## layered hexagonal (held flat) AlN with B on 8.33% of the cation sites, with the dopants confined to every second basal plane, stress-free, Al44B4N48 cell
r2SCAN+rVV10 results
effective coordination number of aluminum: 4.4
mean interatomic distance from Al to its bonded neighbors: 1.929 angstrom
effective coordination number of boron: 3.2
mean interatomic distance from B to its bonded neighbors: 1.561 angstrom
effective coordination number of nitrogen: 3.9
mean interatomic distance from N to its bonded neighbors: 1.853 angstrom

## Cr-substituted AlN in the rocksalt structure (Cr cation-site fraction 4.17%), relaxed lattice parameters and positions (zero stress), one Al₄₆Cr₂N₄₈ SQS, no configurational averaging
r2SCAN+rVV10 results
effective coordination number of aluminum: 6.0
mean interatomic distance from Al to its bonded neighbors: 2.019 angstrom
effective coordination number of chromium: 6.0
mean interatomic distance from Cr to its bonded neighbors: 2.052 angstrom
effective coordination number of nitrogen: 6.0
mean interatomic distance from N to its bonded neighbors: 2.020 angstrom

## Pca2_1 ZrO₂:(Al,Ge) with 6.25% Al and 3.12% Ge on the cation sublattice and 1.56% charge-compensating V_O on the O sublattice, relaxed lattice parameters and positions (zero stress), one Zr₂₉Al₂GeO₆₃ SQS, no configurational averaging
r2SCAN+rVV10 results
remark: the polar phase is strongly distorted
effective coordination number of aluminum: 4.9
mean interatomic distance from Al to its bonded neighbors: 1.891 angstrom
effective coordination number of zirconium: 6.4
mean interatomic distance from Zr to its bonded neighbors: 2.133 angstrom
effective coordination number of germanium: 5.7
mean interatomic distance from Ge to its bonded neighbors: 1.896 angstrom

## wurtzite Al0.75Sc0.25N with As on 8.33% of the anion sites, stress-free, one quasi-random Al36Sc12N44As4 cell
r2SCAN+rVV10 results
effective coordination number of aluminum: 3.7
mean interatomic distance from Al to its bonded neighbors: 1.909 angstrom
effective coordination number of scandium: 3.8
mean interatomic distance from Sc to its bonded neighbors: 2.119 angstrom
effective coordination number of nitrogen: 3.8
mean interatomic distance from N to its bonded neighbors: 1.936 angstrom